Q: What does PBEsol+DMFT give for ZrMnCu4 in F-43m?
A: The largest lasting moment of a d shell in the paramagnet is 3.445 μB and the largest instantaneous moment of a d shell is 3.589 μB.

Q: What does PBEsol+DMFT give for the (110) surface of MnRhPtAl in F-43m (8.6 Å film)?
A: The largest lasting moment of a d shell in the paramagnet is 4.079 μB and the largest instantaneous moment of a d shell is 4.161 μB.

Task: estimate the PBEsol+DMFT result for a (110)-oriented film of PtCuAl (about 8 Å thick, with Ni for the outermost Cu).
Answer: largest lasting moment of a d shell in the paramagnet 0.341 μB, largest instantaneous moment of a d shell 1.014 μB and mass enhancement of the quasiparticles 1.555

Q: What does PBEsol+DMFT give for FeIr6Ga5 in C2/m?
A: The largest lasting moment of a d shell in the paramagnet is 2.825 μB and the largest instantaneous moment of a d shell is 2.959 μB.

Task: estimate the PBEsol+DMFT result for Mn3Pd12Sb in P4/mmm.
Answer: largest lasting moment of a d shell in the paramagnet 4.110 μB and largest instantaneous moment of a d shell 4.191 μB

Task: estimate the PBEsol+DMFT result for C_B in Ta2FeB2 in P4/mbm (1 in 12).
Answer: largest lasting moment of a d shell in the paramagnet 1.714 μB and largest instantaneous moment of a d shell 2.199 μB

Task: estimate the PBEsol+DMFT result for a (001)-oriented film of Co2Ag2Cu (about 11 Å thick (on the ordered crystal's own axes)).
Answer: largest lasting moment of a d shell in the paramagnet 1.362 μB, largest instantaneous moment of a d shell 1.765 μB and mass enhancement of the quasiparticles 3.882

Task: estimate the PBEsol+DMFT result for the (001) surface of NbAu2 in Cmcm (4.8 Å film).
Answer: largest lasting moment of a d shell in the paramagnet 0.099 μB, largest instantaneous moment of a d shell 1.778 μB and mass enhancement of the quasiparticles 1.110

Q: What does PBEsol+DMFT give for RhCo6Pt in P4/mmm?
A: The largest lasting moment of a d shell in the paramagnet is 0.796 μB, the largest instantaneous moment of a d shell is 1.650 μB and the mass enhancement of the quasiparticles is 2.144.

Task: estimate the PBEsol+DMFT result for Au_Pt (4-fold site) in La2CoPt3Ge4 in C222 (1 in 9).
Answer: largest lasting moment of a d shell in the paramagnet 0.884 μB and largest instantaneous moment of a d shell 1.596 μB

Task: estimate the PBEsol+DMFT result for Pb_As (site 4 of 4) in Hf2Zr2Ni3As8 in P-4m2 (12.5% Pb).
Answer: largest lasting moment of a d shell in the paramagnet 0.083 μB and largest instantaneous moment of a d shell 0.978 μB

Q: What does PBEsol+DMFT give for Mg_i^{×} in Mg7TiH16 in Fm-3m (24-atom cell)?
A: The largest lasting moment of a d shell in the paramagnet is 0.259 μB and the largest instantaneous moment of a d shell is 1.633 μB.

Q: What does PBEsol+DMFT give for a neutral Na vacancy in NaCrSe2 in P-3m1 (36-atom cell)?
A: The largest lasting moment of a d shell in the paramagnet is 3.220 μB and the largest instantaneous moment of a d shell is 3.426 μB.

Q: What does PBEsol+DMFT give for GdFe2B2 in I4/mmm?
A: The largest lasting moment of a d shell in the paramagnet is 0.440 μB, the largest instantaneous moment of a d shell is 1.746 μB and the mass enhancement of the quasiparticles is 1.554.

Task: estimate the PBEsol+DMFT result for Ti_Zr (11-fold site) in Hf2Zr7 in P-62m (1 in 21).
Answer: largest lasting moment of a d shell in the paramagnet 0.188 μB and largest instantaneous moment of a d shell 1.657 μB

Task: estimate the PBEsol+DMFT result for Co_Pt (site 3 of 3) in PtS in P4_2/m (12.5% Co).
Answer: largest lasting moment of a d shell in the paramagnet 1.192 μB and largest instantaneous moment of a d shell 1.531 μB